First-principles data

| compound | symmetry | case | measured | functional | remark | surface energy [J/m2] |
|---|---|---|---|---|---|---|
| orthorhombic Nb$_{4}$Ni (0 1 0) surface | No. 69 | 6.4 Å film | - | SOGGA | doubtful: it includes the strain energy of another functional's geometry | 2.59 |
| tetragonal Li$_{2}$O (lithium oxide) | No. 136 | (0 0 1) surface plane, 10.7 Å film | - | sX-LDA | doubtful: it includes the strain energy of another functional's geometry | 1.41 |
| hexagonal yttrium oxide (10$\bar{1}$1) surface | No. 164 | 16.6 Å film | Y2O3 (cubic, Ia-3): mean surface energy = 1.66 J/m² (surface enthalpy) | HSE06 | - | 1.98 |
| tetragonal Sc$_{3}$Rh$_{2}$Ag (1 1 0) surface | No. 123 | 4.5 Å film | - | r2SCAN+D3(BJ)-ATM | - | 1.57 |
| tetragonal TaPd (1 1 0) surface | No. 123 | 5.9 Å film | - | MACE-MPA-0 (machine-learned potential) | - | 2.35 |
| ScRhCoSi2 | I-4m2 | (100) surface, 7.7 Å film | - | PET-OMat-S (machine-learned potential) | - | 2.01 |
| Nb2W6Mo3 | C2/m | (110) surface, 13.2 Å film | - | vdW-DF3-opt1 | doubtful: it includes the strain energy of another functional's geometry | 3.42 |
| Hf2PdGe2 | P4/mbm | (100) surface, 13.1 Å film | - | PBEsol | - | 2.00 |
| orthorhombic MgCdTe$_{2}$ (1 1 0) surface | No. 31 | 11.9 Å film | - | PBEsol | - | 0.28 |
| tetragonal FePt$_{2}$Ga (1 0 0) surface | No. 139 | 5.8 Å film | - | SCAN+rVV10 | doubtful: it includes the strain energy of another functional's geometry | 2.16 |
| rhombohedral TlO$_{3}$Cl (11$\bar{2}$0) surface | No. 160 | 8.9 Å film | - | HSE06 | - | 0.09 |
| BaMgAg | P4/nmm | (100) surface, 9.4 Å film | - | PBEsol | - | 0.56 |
| rhombohedral CuGePSe (11$\bar{2}$0) surface | No. 160 | 13.4 Å film | - | HSE06 | doubtful: it includes the strain energy of another functional's geometry | 0.47 |
| orthorhombic CrRu$_{3}$ (0 0 1) surface | No. 59 | 9.2 Å film | - | optB88-vdW | doubtful: it includes the strain energy of another functional's geometry | 2.82 |
| orthorhombic In$_{3}$As$_{2}$Sb (1 1 0) surface | No. 36 | 8.6 Å film | - | r²SCAN | - | 0.44 |
| tetragonal Sc$_{4}$Bi$_{2}$O (1 0 0) surface | No. 139 | 4.3 Å film | - | HSE06 | doubtful: it includes the strain energy of another functional's geometry | 0.89 |